Computed values

tetragonal RhAg$_8$ intermetallic in I4/mmm, #139, (110)-oriented surface, 12.0 Å film / HSE06 hybrid DFT (remark: doubtful: it includes the strain energy of another functional's geometry) / surface energy 0.81 J/m²
Nb2VC2 in C2/m, (001) surface, 11.0 Å film / r2SCAN meta-GGA / work function Φ 3.21 eV